DFT results

PF$_{3}$ on Co/Si-terminated CoSi(100) in the presence of preadsorbed silicon (15.4 × 10¹⁴ atoms/cm²), surface cell area 1.56 nm² by rev-vdW-DF2 (remark: the layer is metastable) → maximum F–P bond distance in the adsorbate 1.60 Å
Rh(C$_{2}$H$_{4}$)(PF$_{3}$)$_{2}$ adsorbed on RhAl(110) exposing both Al and Rh atoms by rev-vdW-DF2 → maximum F–P bond distance in the adsorbate 1.61 Å